First-principles data

Crystal	Method	d_min(Au-C) to the leaving ligand in the reactant [Å]	Maximum Au-C distance to the leaving ligand in the reactant [Å]	sum of Wiberg-Mayer bond orders to the leaving ligand	Q_Bader(L), L = leaving ligand, reactant geometry [e]	Electronic dissociation energy to unrelaxed fragments [kJ mol⁻¹]
gas-phase reaction AuMe3(C2H4) → AuMe3 + C2H4	PBE0-D3(BJ)	2.289	2.294	0.45	0.12	129